Simulation summary

hydroxylated m-HfO2(-111) with 2.3 terminal and 2.3 bridging OH groups per nm², band of the Hf-O stretch of OH bonded to Hf (one mode per cell) at the reacting site after the step O-H* + RuCp2 → O-Ru(C5H5)* + CpH, cell area 1.3 nm²; r2SCAN+rVV10 (remark: the product may have lower forms; less sure, as it couples to atoms that were held); fraction of the band's vibrational character from the assigned motion: 76 %